Computed values

According to PBEsol, the (101) surface of AgCuGa4 (space group P4/mmm, #123) (thickness t = 6.8 Å) (remark: doubtful: the cells may differ in a second way, such as a distortion that only some of them made, so their differences needn't come from the stated change) has a surface formation energy of 0.87 J m-2.
At the HSE06+BSE level, CaH4O2Br2 (space group C2/m, #12) shows a median energy of optical transitions of 7.592 eV.
According to r2SCAN, Ba2CaYTe4 (space group P2/m) has a lattice parameter a of 8.065 Å, a b lattice parameter of 4.643 Å and a c-axis length of 8.230 Å.
According to rVV10, Te-site Ca (Ca_Te) (site 2 of 3) in monoclinic As2Te3 (1/18 substitution) has a calculated HOMO-LUMO energy gap ΔE_HL of 0.037 eV.
At the PBEsol level, the (101) surface of SrCoZnP (space group P4/nmm, #129) (thickness t = 7.0 Å) shows a vacuum work function of 3.10 eV.
According to r²SCAN+D3(BJ), Zn-site Li (Li_Zn) in CdSnZnO3 (space group P2_1/m, #11) (1/4 substitution) has an energy of substitution of -0.27 eV.
At the PBEsol level, HfZrTi2C2N2 (space group C2/m, #12) shows a K_0 of 262 GPa.
At the r²SCAN+D4 level, the (010) surface of Cd3HgS3Se (space group Cm, #8) (thickness t = 8.4 Å) shows an E_vac − E_VBM of 6.14 eV.
At the r2SCAN level, Hf2TiVO8 (space group Imm2, #44) shows a mean nearest-neighbour (NN) distance of titanium for a coordination number of 6 of 1.981 Å.
According to r2SCAN, Hf-site Ta (Ta_Hf) in HfZrV4 (space group F-43m, #216) (1/4 substitution) has an energy of substitution of -0.40 eV.
At the r2SCAN level, O-site N (N_O) in CaBiO2I (space group Cmcm, #63) (1/12 substitution) shows an energy of substitution of 5.17 eV.
At the HISS level, the (100) surface of Li2EuGeS4 (space group I-42m) (13.0 Å film) (remark: doubtful: it includes the strain energy of another functional's geometry) shows a surface formation energy of 0.46 J m-2.